Ag2ZnLu3Li3 (space group P-6) by WC → density of states within about 0.4 eV of the Fermi level 0.819 states/eV per atom
SnZr2 (space group Cmmm) by GGA-PBEsol (remark: without LO-TO splitting) → highest zone-center phonon frequency 215 cm⁻¹
Cu3As (space group P6_322) by r²SCAN → formation energy 0.18 eV per atom [expt.: Cu3As (phase not stated): formation enthalpy -2.8 kcal/mol (298 K)]
Na3H2At (space group I4/mmm), -1% biaxial strain in the (001) plane by HSE → calculated band gap 4.28 eV
Na2K3RbP2 (space group P3m1) by r²SCAN → mean electron effective mass 0.18 electron masses
InAs (space group P4/nmm) by r²SCAN+rVV10 (remark: doubtful) → density of states within about 0.2 eV of the Fermi level 0.251 states/eV per atom, mean Fermi velocity 3.993 10⁵ m/s
Al6PdCa (space group P4/mmm) by HISS → density of states within about 0.2 eV of the Fermi level 0.246 states/eV per atom
Zr8Pt2AgAu (space group I4/mmm), -0.8% biaxial strain in the (100) plane by r²SCAN (remark: without LO-TO splitting) → highest zone-center phonon frequency 236 cm⁻¹
SiGe (space group Pmma) by DFT-LDA → formation energy 0.01 eV per atom
PbSn8Si (space group I-4) by PET-OMAD-S (machine-learned potential) → bulk modulus 41 GPa
NbLuO4 (space group Cmcm) by GGA-PBEsol → mean electron effective mass 0.89 electron masses
BiLi4K2Sb (space group Pmm2) by HSE → formation energy -0.62 eV per atom
MoC (space group Cmcm) by GGA-PBEsol → density of states within about 0.2 eV of the Fermi level 0.487 states/eV per atom, mean Fermi velocity 5.920 10⁵ m/s
HgMnS2 (space group Pmc2_1) by DFT-LDA (remark: not the ground state) → density of states within about 0.2 eV of the Fermi level 0.077 states/eV per atom, spin polarisation near the Fermi level 6.67 %, largest spin moment on one atom 4.188 μB
Nb5Ge (space group Cmmm) by SCAN+rVV10 → density of states within about 0.2 eV of the Fermi level 0.758 states/eV per atom
KBrF2 (space group P6_3/mmc) by BEEF-vdW → elastic constant C44 -1.64 GPa